Calculated properties

## MgSe in R3m
r2SCAN meta-GGA results
theoretical smallest direct gap: 3.347 eV
experimental value: MgSe (zincblende, F-43m): band gap = 4.0 eV

## Ge<sub>2</sub>Bi<sub>2</sub>S<sub>5</sub> in P-3m1, No. 164, -1.2% biaxial strain parallel to (0001)
HSE06 hybrid DFT results
theoretical smallest direct gap: 1.052 eV
median energy of the optical transitions: 3.176 eV